DFT results

aqueous species Ge(C₆H₄O₂)₂(OH)(H₂O)⁻, octahedral, singlet, ligand bound by 4 phenolic O; ligand, in any protonation state: catecholate | ωB97M-V/SMD//B3LYP-D4 with 12 explicit outer waters | total intrinsic atomic orbital (IAO) charge on the outer waters: -0.17 e
[V(SO₄)(H₂O)₅]+ (solvent: water), octahedral, triplet, ligand bound by 1 sulfuryl O; ligand, in any protonation state: sulfate | ωB97M-V/SMD//B3LYP-D4 with 12 explicit outer waters | total intrinsic atomic orbital (IAO) charge on the outer waters: 0.48 e